First-principles data

Task: estimate the hybrid DFT (HSE06) result for the (10-10) surface of Ti3Al in P63/mmc (4.9 Å film).
Answer: calculated E_gap 0.00 eV
Measurements on bulk Ti3Al (P63/mmc) find a band gap of 0 eV (metallic, no gap).

Q: What does DFT (r2SCAN) give for a (010)-oriented Sc₂GaAlN₄ surface in C2/m (7.7 Å film)?
A: The IP is 4.00 eV.

Q: What does HSEsol give for the (100) surface of Ag8In in I4/mmm (4.3 Å film)?
A: The calculated E_gap is 0.00 eV.

Task: estimate the DFT-PBEsol result for Sc₂GeS in R3̄m.
Answer: lowest q = 0 optical phonon frequency ν_opt (minus sign if imaginary) 189.5 cm-1

Q: What does optB88-vdW give for TiTa₂WN₄ in P3m1?
A: The N(E) within ~0.4 eV of E_F is 0.257 states/eV per atom.

Q: What does DFT (LDA) give for the (010) surface of IrNi5 in Amm2 (6.4 Å film)?
A: The N(E) within ~0.2 eV of E_F is 1.862 states/eV per atom, the DOS spin polarization near E_F is -49.98 % and the maximum spin magnetic moment on a single atom is 0.783 Bohr magnetons.

Q: What does HISS give for a (101̄1)-oriented Cu₂SnP₂ surface in P3̄m1 (5.9 Å film) (remark: doubtful: it includes the strain energy of another functional's geometry)?
A: The surface formation energy is 0.55 J m⁻².

Q: What does r2SCAN+D3(BJ) give for a (0001)-oriented RhZn₂Ga surface in P6₃/mmc (4.0 Å film)?
A: The surface formation energy is 1.51 J m⁻².

Q: What does GW (G₀W₀@r2SCAN) give for CuAgGaAlTe₄ in C2?
A: The calculated E_gap is 0.89 eV.

Task: estimate the PET-MAD-S 1.6+D3(BJ) (machine-learned potential) result for a (110)-oriented Ba₂MgSO₆ surface in Fm3̄m (8.2 Å film).
Answer: surface formation energy 1.48 J m⁻²

Q: What does DFT (r2SCAN) give for a slab model of the (110) surface of EuIn₄ (about 9 Å thick)?
A: The WF is 3.66 eV.

Q: What does MACE-MPA-0 (machine-learned potential) give for Sr2LaFeO6 in Fm-3m (remark: not the ground state)?
A: The average volume per atom is 14.5 Å³ per atom.

Q: What does HSE12 give for a (112̄0)-oriented CaHgO₂ surface in R3̄m (3.6 Å film)?
A: The EA is 1.92 eV.

Q: What does DFT (r2SCAN) give for a Sb dopant on a Mg site in SrMg₂H₆ in P4/mmm (1 in 8)?
A: The substitution energy E_sub is 3.75 eV.

Q: What does DFT (r2SCAN) give for Ga substituting for Ge (next to 1 Ge and 3 Si) in SnGeSi4 in P3m1 (1 in 6)?
A: The substitution energy E_sub is -0.11 eV.

Q: What does WC give for a Si dopant on a P site (site 3 of 3) in SrPt₄P₆ in C2/c (1 in 24) (remark: doubtful: it includes the strain energy of another functional's geometry)?
A: The substitution energy E_sub is 0.86 eV.